When calcium replacing carbon in 4H-CSi (4H polytype, hexagonal (h) C site, charge +2, Ca relaxed off the site) is calculated with PBEsol (remark: rough, as its electronic state depends on the k-points), the on-site IFC of Ca (softest axis) is 5.2 eV/Å², the intermediate principal value of the onsite force-constant tensor Φii of the calcium atom is 13.3 eV/Å² and the on-site IFC of Ca (stiffest axis) is 22.6 eV/Å².